PBEsol gives trigonal Ti2Co3Ga [P-3m1] (remark: without LO-TO splitting) a highest zone-center phonon of 297 cm-1. r2SCAN gives Bi on the S site (site 1 of 3) in a sheet of ZrSnTeS3 (1 in every 18 substituted) (remark: doubtful: a label or description may not fit the structure that was computed) a mean distance from the doped site to its 3 nearest neighbours of 2.824 Å. r2SCAN predicts that a neutral Fe antisite on the Ti site (site 2 of 2) in hexagonal Ti3FePd12 [P-6m2] (calculated in a cell of 48 atoms) has a mean outward shift of the defect site's first shell of neighbours of 0.001 Å and a largest shift of a host atom of 0.010 Å. r2SCAN-L gives a sheet of TaMo2S3Se3 [Cm] (1 layer) (remark: doubtful) a work function of 5.5 eV. HSE06 gives the neutral Ga vacancy (next to 1 N) in monoclinic Ga5N2PAs2 [Cm] (30-atom supercell, referenced to the pure elements) (remark: doubtful: it includes the strain energy of another functional's geometry) a formation energy of 2.6 eV. r2SCAN predicts that the (110) surface of Y5Bi4S [I4/m] (20.4 Å film) has a mean distance to the nearest neighbour of 2.975 Å, a distance between the film's outermost nuclei of 19.63 Å and a shortest distance between two atoms of 2.727 Å. HLE17 gives the (010) surface of Rb2CaBr4 [C2/m] (10.8 Å film) an electron affinity of 2.7 eV. rVV10 predicts that hexagonal U2OsAl3 [P6_3/mmc] has a formation energy of -0.3 eV/atom. LDA gives the (10-10) surface of NaN3 [R-3m] (10.5 Å film) a calculated band gap of 2.1 eV. r2SCAN gives the (111) surface plane of cubic Cs2PoAt6 [Fm-3m] (6.9 Å thick layer) an electron affinity of 4.1 eV. HSE06 gives the (10-10) surface plane of hexagonal WNi2 [P6/mmm] (7.0 Å thick layer) a work function of 5.0 eV. r2SCAN+rVV10 predicts that FeB2O4 [C2/c] (remark: not the ground state) has a calculated gap between filled and empty levels of 0.432 eV.